Calculated properties

r2SCAN+U gives LiCrSi2O6 (P21/c) an average net Bader charge per Li atom of 0.91 e, an average net Bader charge per Cr atom of 1.94 e, an average net Bader charge per Si atom of 3.34 e and an average net Bader charge per O atom of -1.59 e.
r2SCAN+U gives BaFeF4 (Cmc21) an average net Bader charge per Ba atom of 1.74 e, an average net Bader charge per Fe atom of 1.58 e and an average net Bader charge per F atom of -0.83 e.
DFT-r2SCAN gives Ca2Au4InGe3 (P-4m2) an average net Bader charge per Ca atom of 1.47 e, an average net Bader charge per Au atom of -0.91 e, an average net Bader charge per In atom of 0.54 e and an average net Bader charge per Ge atom of 0.05 e.
r2SCAN+rVV10 gives CsHgScTe3 (Cmcm) an average net Bader charge per Cs atom of 0.78 e, an average net Bader charge per Hg atom of 0.02 e, an average net Bader charge per Sc atom of 1.72 e and an average net Bader charge per Te atom of -0.84 e.
DFT-r2SCAN gives ZrSnGe2O7 (C2) an average net Bader charge per Zr atom of 2.72 e, an average net Bader charge per Sn atom of 1.53 e, an average net Bader charge per Ge atom of 2.51 e and an average net Bader charge per O atom of -1.32 e.
DFT-r2SCAN gives PuAl4 (Imma) an average net Bader charge per Pu atom of 0.72 e and an average net Bader charge per Al atom of -0.18 e.
DFT-r2SCAN gives Zr2TiPt9 (P4/mmm) an average net Bader charge per Zr atom of 1.96 e, an average net Bader charge per Ti atom of 1.70 e and an average net Bader charge per Pt atom of -0.62 e.
DFT-r2SCAN gives Hf3Mn2Co7 (R-3m) an average net Bader charge per Hf atom of 1.48 e, an average net Bader charge per Mn atom of 0.02 e and an average net Bader charge per Co atom of -0.64 e.
DFT-r2SCAN gives TiCuZnIn (Pmmm) an average net Bader charge per Ti atom of 1.22 e, an average net Bader charge per Cu atom of -0.55 e, an average net Bader charge per Zn atom of -0.38 e and an average net Bader charge per In atom of -0.29 e.
DFT-r2SCAN gives Pd4Pt3In (C2/m) an average net Bader charge per Pd atom of -0.03 e, an average net Bader charge per Pt atom of -0.28 e and an average net Bader charge per In atom of 0.95 e.
r2SCAN+rVV10 predicts that C18H17FO4 (P-1) has an average net Bader charge per C atom of 0.24 e, an average net Bader charge per H atom of 0.06 e, an average net Bader charge per O atom of -1.17 e and an average net Bader charge per F atom of -0.69 e.
DFT-r2SCAN predicts that MgCd2O3 (Cc) has an average net Bader charge per Mg atom of 1.73 e, an average net Bader charge per Cd atom of 1.18 e and an average net Bader charge per O atom of -1.37 e.
DFT-r2SCAN gives tritin tetroxide (Sn3O4) (Pbam) an average net Bader charge per Sn atom of 1.75 e and an average net Bader charge per O atom of -1.31 e.
DFT-r2SCAN gives scandium(III) sulfide (Sc2S3) (R-3c) an average net Bader charge per Sc atom of 1.90 e and an average net Bader charge per S atom of -1.26 e.
DFT-r2SCAN gives SrYAuSi3 (Fmmm) an average net Bader charge per Sr atom of 1.35 e, an average net Bader charge per Y atom of 1.75 e, an average net Bader charge per Au atom of -1.71 e and an average net Bader charge per Si atom of -0.46 e.
DFT-r2SCAN gives Sr2CuO2Cl (R-3m) an average net Bader charge per Sr atom of 1.59 e, an average net Bader charge per Cu atom of 0.42 e, an average net Bader charge per O atom of -1.38 e and an average net Bader charge per Cl atom of -0.85 e.